Simulation summary

Q: What does rVV10 give for a neutral interstitial Li atom (Li_i) in beta-magnesium chloride (Mg-rich chemical potentials, 27 atoms per supercell, biaxial ε∥ = +1% in (0001))?
A: The defect formation energy is 1.25 eV.

Task: estimate the PBE+D3(BJ) result for a neutral missing Cd atom (VCd) in CdZnTe2 (space group R3m) (28-atom host supercell, chemical potentials taken from the elemental phases) (remark: doubtful: it includes the strain energy of another functional's geometry).
Answer: defect formation energy 2.28 eV

Q: What does PBE+D3(BJ) give for neutral Se on the S site (SeS) in In3GaSe3S (space group P3m1) (32-atom host supercell, chemical potentials taken from the elemental phases)?
A: The defect formation energy is 0.25 eV.

Task: estimate the rev-vdW-DF2 result for a neutral missing P atom (VP) in filled skutterudite LaFe4P12 (34-atom host supercell, chemical potentials taken from the elemental phases) (remark: doubtful: it includes the strain energy of another functional's geometry).
Answer: defect formation energy 3.20 eV

Q: What does PET-OMat-S (machine-learned potential) give for a neutral Cr-on-Ti antisite (site 1 of 2) in Ti4VCrC4 (space group C2/m) (30-atom cell, from the pure elements)?
A: The defect formation energy is 1.05 eV.

Task: estimate the LDA result for a neutral Pb-on-Se antisite in Pb2SSe (space group R-3m) (28-atom cell, from the pure elements).
Answer: defect formation energy 2.63 eV

Task: estimate the PBEsol result for a neutral missing Cr atom (VCr) (site 2 of 2) in MoCr3B4 (space group Amm2) (24-atom host supercell, chemical potentials taken from the elemental phases).
Answer: defect formation energy 2.72 eV

Task: estimate the r2SCAN result for a neutral interstitial O atom (O_i) in TiSiC2 (space group P3m1) (36-atom host supercell, chemical potentials taken from the elemental phases) (remark: doubtful: it includes the strain energy of another functional's geometry).
Answer: defect formation energy -1.56 eV